Calculated properties

c-Si, hydrogen interstitial adjacent to the carbon interstitial, charge 0, C1 symmetry, local vibrational mode: the 2nd highest of 7, a bend or wag of H across its bond to C by RPBE at r2SCAN's lattice => harmonic vibrational frequency (64-site supercell, single k-point) 1062 cm^-1
beta-Si3N4, phosphorus atom occupying a silicon lattice site, charge -1, Cs symmetry, local vibrational mode: the only one found about its light atoms, mostly of atoms other than the defect's P, in a phonon gap by PBEsol at r2SCAN's lattice (remark: its lab check passed, but had no case like this; further local modes may be missing; may lie within the host's longitudinal optical band) => mode frequency (harmonic) 764 cm^-1
a-SiO2 with OSi(CH3)3 and OH surface densities of 2.1 and 2.1 nm⁻², band of the symmetric Si-O stretch of OH bonded to Si (mixed with the bend of OH bonded to Si; motion of the slab's own bonds; one mode per cell), cell covering 1.5 square nanometres by rev-vdW-DF2 (remark: such values missed their lab check in r2SCAN+rVV10; one small patch, and a learned potential made the glass) => harmonic normal-mode frequency 932 cm^-1
bixbyite In2O3 [Ia-3], Ga on In's site next to interstitial H, charge +1, C1 symmetry, local vibrational mode: the highest of 4, mainly a stretch of O-H by HSE06 at r2SCAN's lattice (remark: rough, as the stretch pulls hard on its neighbours) => mode frequency (harmonic) 3460 cm^-1
monoclinic HfO2, titanium atom occupying a hafnium lattice site adjacent to a silicon atom occupying a hafnium lattice site, charge 0, C1 symmetry, local vibrational mode: the 2nd highest of 2, mainly a stretch of O-Si by HSE06 at r2SCAN's lattice (remark: its lab check passed, but had no case like this; may lie within the host's longitudinal optical band) => mode frequency (harmonic) 866 cm^-1
AlN(10-10) with 1 ML NH2 atop surface Al and 1 ML H atop surface N (one per site), band of the Al-N stretch of NH2 bonded to Al (mixed with the motion of the slab's own bonds; one mode per cell) at the reacting site after the step N-H* + Hf(NEtMe)4 → N-Hf(NEtMe)3* + HNEtMe, cell covering 0.9 square nanometres by r2SCAN+rVV10 (remark: noisy force constants; the product may have lower forms) => harmonic normal-mode frequency 726 cm^-1, harmonic band position after H → D exchange 707 cm^-1
wurtzite GaN [P6_3mc], hydrogen interstitial adjacent to an oxygen atom occupying a nitrogen lattice site, charge 0, Cs symmetry, local vibrational mode: the highest of 4 by RPBE at r2SCAN's lattice => mode frequency (harmonic) 1721 cm^-1
monoclinic Ga2O3, zinc atom occupying a gallium lattice site adjacent to a carbon atom occupying an oxygen lattice site, charge +3, at a 4-fold site of Ga and a 3-fold site of O, C1 symmetry, local vibrational mode: the 3rd highest of 3, mostly of atoms other than the defect's C by r²SCAN (remark: its lab check passed, but had no case like this) => mode frequency (harmonic) 1067 cm^-1
C [Fd-3m], hydrogen interstitial adjacent to substitutional aluminum, charge 0, Cs symmetry, local vibrational mode: the 2nd highest of 2 by HSE06 at r2SCAN's lattice => mode frequency (harmonic) 2190 cm^-1
hydroxylated α-Al2O3(0001) (15.3 bridging OH/nm²), band of the Al-O stretch of OH bonded to two Al (mixed with the motion of the slab's own bonds; one mode per cell) at the reacting site after the step O-H* + SiMe3Cl → O-SiMe3* + HCl, cell covering 1.4 square nanometres by HSE06-D3(BJ) (remark: such values missed their lab check in r2SCAN+rVV10; the product may have lower forms; less sure, as it couples to atoms that were held) => harmonic normal-mode frequency 665 cm^-1
gaseous La(NH2)⁻, doublet, anion of: amidolanthanum by ωB97X-D3(BJ) => ω_harm (mode 1 of 6, numbered by increasing wavenumber) 270 cm^-1, ω_harm (mode 2 of 6, numbered by increasing wavenumber) 332 cm^-1, ω_harm (mode 3 of 6, numbered by increasing wavenumber) 458 cm^-1, ω_harm (mode 4 of 6, numbered by increasing wavenumber) 1516 cm^-1, ω_harm (mode 5 of 6, numbered by increasing wavenumber) 3506 cm^-1, ω_harm (mode 6 of 6, numbered by increasing wavenumber) 3603 cm^-1
Ge(100)-(2×1) surface made up of H–Ge–Ge–OH dimers with all OH groups on one side of the row, band of the bend of OH bonded to Ge and Hf (the higher in wavenumber of 2 such; one mode per cell) at the reacting site after the step O-H* + HfCl4 → O-HfCl3* + HCl, cell covering 1.3 square nanometres by r2SCAN+rVV10 (remark: the product may have lower forms) => harmonic normal-mode frequency 1054 cm^-1, harmonic band position after H → D exchange 761 cm^-1
gaseous GeClBr⁺, doublet, cation of: bromochlorogermylene by ωB97X-D3(BJ) => ω_harm (mode 1 of 3, numbered by increasing wavenumber) 116 cm^-1, ω_harm (mode 2 of 3, numbered by increasing wavenumber) 328 cm^-1, ω_harm (mode 3 of 3, numbered by increasing wavenumber) 489 cm^-1
gaseous NbOBr⁻, quartet, anion of: bromooxoniobium by ωB97X-D3(BJ) => ω_harm (mode 1 of 3, numbered by increasing wavenumber) 112 cm^-1, ω_harm (mode 2 of 3, numbered by increasing wavenumber) 228 cm^-1, ω_harm (mode 3 of 3, numbered by increasing wavenumber) 954 cm^-1
hydroxylated (-111) face of monoclinic-phase ZrO2 with singly coordinated OH at 2.3 nm⁻², bridging OH at 2.3 nm⁻² and molecular H2O at 2.3 nm⁻², band of the wag of OH2 bonded to Zr (mixed with the rock of OH2 bonded to Zr; 3 modes per cell), cell covering 1.3 square nanometres by GGA-PBEsol (remark: such values missed their lab check in r2SCAN+rVV10) => ω_harm (intensity-weighted mean) 1087 cm^-1
rutile SnO2, oxygen interstitial, charge +1, C1 but nearly C2 symmetry, local vibrational mode: the highest of 2, mainly a stretch of O-O by HSE06 at r2SCAN's lattice (remark: its lab check passed, but had no case like this) => mode frequency (harmonic) 1335 cm^-1